DFT-r2SCAN run on amorphous InGaZnO4 of low density (5.53 g/cm³), In atom (neighbours O at 2.03, 2.10, 2.12, 2.15 and 2.21 Å; nearest metal Ga at 2.91 Å; 3.0 Å from the defect) at an O vacancy (charge +1; the missing O was bonded to 3 In and 1 Ga; nearest metals Ga at 2.2 Å, In at 2.3 Å, In at 2.4 Å, In at 2.8 Å and In at 3.0 Å) (remark: a learned potential made the glass; this form is never the stable one in HSE06) finished: integrated s spin density within the atom's PAW sphere = -0.001 electrons, p-electron spin moment of the atom within its PAW sphere = -0.001 electrons, d spin density integrated over the atom's PAW sphere = 0.000 electrons